Computed values

Task: estimate the r²SCAN result for PdAg2Zn3 (Cmmm).
Answer: n(Pd 4d) per atom summed over filled states 9.6, occupied Pd 4d band center relative to the Fermi level -3.25 eV, n(Ag 4d) per atom summed over filled states 9.9, occupied Ag 4d band center relative to the Fermi level -5.40 eV, n(Zn 3d) per atom summed over filled states 10 and occupied Zn 3d band center relative to the Fermi level -7.69 eV

Q: What does r2SCAN+U give for NaBa3Pu2O9 (P1)?
A: The n(O 2p) per atom summed over filled states is 4.8 and the mean energy of the filled oxygen 2p states measured from the valence band edge is -2.34 eV.

Q: What does r2SCAN+rVV10 give for RbMgAuSe2 (Cmme)?
A: The C11 is 44.1 GPa, the C12 is 9.1 GPa, the C13 is 16.7 GPa, the C22 is 48.6 GPa, the C23 is 23.9 GPa and the C33 is 37.5 GPa.

Q: What does r2SCAN+U give for Ca2ZnMnO5 (Cmc21)?
A: The magnetic moment is 0.33 μB per atom.

Q: What does r²SCAN give for K3AlO3 (C2/m)?
A: The electric field gradient (EFG) Vzz at aluminum nuclei is 3.03 ×10²¹ V/m², the Al-site field-gradient asymmetry parameter is 0.21, the magnitude of e²qQ/h at the Al site is 10.7 MHz and the position of the highest-frequency peak in the aluminum NQR spectrum is 3.20 MHz.

Q: What does r²SCAN give for Dy4CoCd (F-43m)?
A: The ratio of absorption cross-section to particle volume for a small sphere suspended in water at wavelengths of 400 to 700 nm is 14 μm²/μm³ and the ratio of absorption cross-section to particle volume for a small sphere suspended in water at wavelengths of 700 to 1350 nm is 5.2 μm²/μm³.

Q: What does r²SCAN give for Cs2K3OsO6 (C2/m)?
A: The absolute value of the spin moment μS at the Os site (SOC included) is 0.35 μ_B.

Q: What does r²SCAN give for NbFe5 (F-43m)?
A: The m(Nb) is -0.81 μ_B.

Q: What does r²SCAN give for TlAgNpS3 (Cmcm)?
A: The absolute value of the spin moment μS at the Np site (SOC included) is 2.81 μ_B.

Task: estimate the r2SCAN+rVV10 result for LaAsO3 (R-3m).
Answer: electron density-of-states effective mass 0.89 m0, Nc at 300 K 2.1e+19 per cm³, energy separation to the next conduction band 0.91 eV, effective mass (holes) 5.4 m0, effective hole mass for density of states calculations 15 m0 and NV (300 K) 1.4e+21 per cm³

Task: estimate the r2SCAN shifted to the HSE06 gap result for AgHfO(AsO4) (C2/c).
Answer: refractive index along a* (λ = 589 nm) 1.87, nb(589 nm) 1.90 and refractive index nc at 589 nm 1.97

Task: estimate the r2SCAN+rVV10 result for BaCa3Pt (I4mm).
Answer: lightness in the CIE L*a*b* color space 80, CIE 1976 a* coordinate 0.00, CIELAB yellow-blue coordinate b* 8 and C* (CIELAB color) 8

Task: estimate the r²SCAN result for La4CoPd3 (Pmm2).
Answer: modulus of rigidity (G) 18.3 GPa, Young's modulus E 50.0 GPa, Poisson's ratio σ 0.37, ρ_calc 7.78 g cm⁻³, bulk modulus of elasticity 61.7 GPa and universal anisotropy factor AU 0.75

Q: What does r²SCAN give for SrYAlS4 (P21/m)?
A: The n(Y 4d) per atom summed over filled states is 1.7, the n(Al 3p) per atom summed over filled states is 1.7, the n(S 3p) per atom summed over filled states is 4.9 and the mean energy of the filled sulfur 3p states measured from the valence band edge is -2.16 eV.

Task: estimate the r²SCAN result for Sc4Ir2Si (R-3m).
Answer: DOS at EF 0.43 per eV per atom

Task: estimate the r2SCAN+rVV10 result for CsCd4Sb3 (P4/mmm).
Answer: mean Bader atomic volume of cesium 40.0 Å³, mean Bader atomic volume of cadmium 23.9 Å³ and mean Bader atomic volume of antimony 39.4 Å³

Q: What does r2SCAN+rVV10 give for KAgYBr6 (C2)?
A: The conduction-band effective mass along b is 2.9 m0 and the effective mass of electrons along the ab-plane normal is 13 m0.

Task: estimate the r2SCAN+U result for NiVO(PO4)2 (Pnma).
Answer: volume per atom 12.7 Å³/atom

Q: What does r²SCAN give for Sc4SnSbO (Cmcm)?
A: The wavelength of the dip in R(λ) is 650 nm and the reflectivity at the dip is 38 %.

Task: estimate the r2SCAN+rVV10 result for Bi16Te3 (R-3m).
Answer: C11 76.6 GPa, C12 26.0 GPa, C13 25.4 GPa, C33 37.3 GPa, C44 22.2 GPa and C14 12.8 GPa

Task: estimate the r²SCAN result for La2CoSi2 (C2/m).
Answer: average La Bader charge 1.36 e, average Co Bader charge -0.59 e and average Si Bader charge -1.06 e

Q: What does r2SCAN shifted to the HSE06 gap give for Tl2RuF6 (C2/m)?
A: The calculated absorption onset energy minus bandgap is 0.09 eV, the direct absorption onset at α = 10 μm⁻¹ is 5.02 eV, the direct-transition absorption coefficient α(589 nm) is 0.00 per μm and the ideal solar cell efficiency η (thickness L = 0.5 μm, direct absorption) is 3.2 %.

Q: What does r²SCAN give for Ta2NbC3 (Immm)?
A: The average Ta Bader charge is 2.02 e, the average Nb Bader charge is 1.81 e and the average C Bader charge is -1.95 e.

Q: What does r²SCAN give for PtInS (Pmn21)?
A: The mean Bader atomic volume of platinum is 21.1 Å³, the mean Bader atomic volume of indium is 18.9 Å³ and the mean Bader atomic volume of sulfur is 20.2 Å³.

Q: What does r²SCAN give for MnZrSe3 (C2/m)?
A: The electric field gradient (EFG) Vzz at manganese nuclei is 2.01 ×10²¹ V/m², the Mn-site field-gradient asymmetry parameter is 0.12, the magnitude of e²qQ/h at the Mn site is 16.0 MHz, the position of the highest-frequency peak in the manganese NQR spectrum is 4.80 MHz, the electric field gradient (EFG) Vzz at zirconium nuclei is 1.40 ×10²¹ V/m² and the Zr-site field-gradient asymmetry parameter is 0.18.

Task: estimate the r²SCAN result for RbSbF5 (P1).
Answer: calculated minimum direct band gap with spin-orbit coupling 4.29 eV

Q: What does r²SCAN give for Ba2PdGe3 (Fmmm)?
A: The ωp is 2.49 eV, the RMS Fermi velocity is 3.47 ×10⁵ m/s, the product of resistivity and mean free path is 33.3 ×10⁻¹⁶ Ω m², the smallest intraband plasma frequency is 1.46 eV, the largest principal plasma frequency is 2.95 eV and the ρλ product along the best axis is 24.8 ×10⁻¹⁶ Ω m².

Q: What does r2SCAN+rVV10 give for CsAg2P2Se6 (P-1)?
A: The formation energy from the elements is -0.36 eV per atom.

Q: What does r2SCAN+rVV10 give for Na3NdAc2Se6 (C2/m)?
A: The mh* at 21° from [10−1] is 0.75 m0, the hole mass along the b-axis is 2.3 m0 and the mh* at 20° from [101] is 2.4 m0.

Task: estimate the r²SCAN result for W2FeRh9 (P4/mmm).
Answer: average W Bader charge 1.14 e, average Fe Bader charge 0.77 e and average Rh Bader charge -0.34 e

Q: What does r2SCAN+rVV10 give for SbN2Se2 (C2/m)?
A: The electric field gradient (EFG) Vzz at antimony nuclei is 2.01 ×10²¹ V/m², the Sb-site field-gradient asymmetry parameter is 0.08, the magnitude of e²qQ/h at the Sb site is 26.4 MHz, the position of the highest-frequency peak in the antimony NQR spectrum is 7.90 MHz, the electric field gradient (EFG) Vzz at nitrogen nuclei is -11.4 ×10²¹ V/m² and the N-site field-gradient asymmetry parameter is 0.01.

Task: estimate the r2SCAN+U result for KCd2MoF8 (P2/m).
Answer: energy above the hull (EAH) 59 meV per atom and ρ_calc 4.58 g cm⁻³